Simulation summary

| compound | space group | method | calculated smallest direct band-gap energy E_g,dir [eV] |
|---|---|---|---|
| Ba2SnI6 | P-3m1 | DFT-HSE06 | 2.57 |